r²SCAN predicts that La$_3$Ir$_3$O$_{11}$ in #201 has a shear modulus of 57 GPa and a Young's modulus of 152 GPa. r2SCAN+rVV10 predicts that Bi$_5$Se$_5$S$_2$ in #12 has a shear modulus of 15 GPa and a Young's modulus of 40 GPa. r²SCAN gives Nb$_5$C$_4$N in #87 a shear modulus of 199 GPa and a Young's modulus of 490 GPa. r²SCAN gives SrLa$_4$Si$_3$O$_{13}$ in #147 a shear modulus of 56 GPa and a Young's modulus of 146 GPa.